Calculated properties

Compound; Space group; Case; Method; Remark; Surface formation energy [J m⁻²]; experiment
TiPb₂O₆(210) surface; P4₂/mnm, tetragonal; -; r²SCAN+U; may be polar; 1.03; -
LaPd; Pm-3m; (110) surface; r2SCAN; -; 0.77; -
ZrRu2; P63/mmc; (11-20) surface; r2SCAN; -; 2.44; -
RuBe3; P21/c; (001) surface; r2SCAN; -; 2.96; -
TaY₄N₅(310) surface; I4/m, tetragonal; -; r2SCAN; -; 1.21; -
MgCdS2; R3m; (11-20) surface; r2SCAN; -; 0.56; -
Co₂P(001) surface; Pnma, orthorhombic; -; r2SCAN; -; 2.00; -
zinc blende MnS(211) surface; -; -; r²SCAN+rVV10; -; 1.00; -
Al₁₁Mn₁₃Cu₄Te₃₂(001) surface; P4̄, tetragonal; -; r²SCAN+rVV10; -; 0.61; -
In₂GeS(010) surface; Pna2₁, orthorhombic; -; r2SCAN; -; 0.46; -
ZnGeAs₂(102) surface; P4̄2c, tetragonal; -; r²SCAN+rVV10; -; 0.89; -
LiF(0001) surface; P6₃/mmc, hexagonal; -; r2SCAN; -; 0.36; LiF (Fm-3m): surface energy = 0.34 J/m² (single crystal)